Simulation summary

Calculations on a Co atom occupying a La lattice site (Co$_\text{La}$) in hexagonal lanthanum oxide (net spin 5 μB at charge +1 and 4 μB at charge 0) with DD-r²SCAN + one-dimensional multiphonon theory with HSE06 coupling (remark: the host also self-traps holes; such values missed their lab check badly, and real capture can be far faster) yield a direct multiphonon-emission cross section for valence-band hole capture at 300 K, q = 0 of 3.5e-15 cm².

With DD-r²SCAN + one-dimensional multiphonon theory with HSE06 coupling, we obtain for a F–vacancy defect pair (F$_\text{C}$–V$_\text{C}$) in 4H-silicon carbide (on the quasi-cubic site of C and the quasi-cubic site of C, net spin 1 μB at charge +2 and 0 μB at charge +1, in a metastable form at charge +1) (remark: such values missed their lab check badly, and real capture can be far faster) a direct multiphonon-emission cross section for valence-band hole capture at 300 K, q = +1 of 1.1e-21 cm².